With HSE12, we obtain for monoclinic CaCr₂O₆ in C2/m, #12 a calculated gap between filled and empty levels of 2.889 eV and a largest spin moment on one atom of 1.194 μB. Calculations on the hexagonal Co₂PdNi (112̄0) surface in P6̄m2, #187 (3.8 Å film) with r²SCAN yield a density of states within about 0.2 eV of the Fermi level of 0.894 states/eV per atom, a spin polarisation near the Fermi level of -65.48 % and a largest spin moment on one atom of 2.220 μB. Calculations on the tetragonal CoAuSn₄ (101) surface in P4/mmm, #123 (3.7 Å film) with r2SCAN+rVV10 yield a surface energy of 0.75 J/m². With r²SCAN, we obtain for the (100) surface of Cr8N in P42/mnm (12.4 Å film) a surface energy of 3.28 J/m². With r2SCAN+rVV10, we obtain for Ni5GeS2 in I4/mmm a density of states within about 0.2 eV of the Fermi level of 0.619 states/eV per atom. Calculations on Cd substituting for Ge in orthorhombic Cu2GeSe3 in Imm2 (1 in 5) with optB88-vdW (remark: doubtful: it includes the strain energy of another functional's geometry) yield a substitution energy of -0.45 eV. With r²SCAN, we obtain for monoclinic In₃Ga₃AsP₅ in Pm, #6 (remark: doubtful) a mean electron mass of 0.13 electron masses. Calculations on cubic Fe₁₁Si₅ in Pm3̄m, #221 with PBEsol+DMFT yield a largest lasting moment of a d shell in the paramagnet of 2.367 μB and a largest instantaneous moment of a d shell of 2.624 μB.